DFT results

3C-SiC (space group F-43m), Hf on C's site, neutral, Hf relaxed off the site, like an interstitial beside a vacancy by PBEsol (partly with r²SCAN force constants) + T-matrix and Boltzmann transport (remark: the same calculation in r2SCAN missed its lab check; may not be converged in the phonon mesh; from a small supercell, whose images affect the defect strongly) → 300 K lattice thermal conductivity at a defect density of 1E17 cm-3 478 W/(m K), lattice thermal conductivity at 300 K for a defect concentration of 1 × 10¹⁸ cm⁻³ 447 W/(m K), κ_L at 300 K with 1 × 10¹⁹ defects/cm³ 311 W/(m K), lattice heat conductivity for 1 × 10²⁰ defects per cubic centimetre at 300 K 113 W/(m K)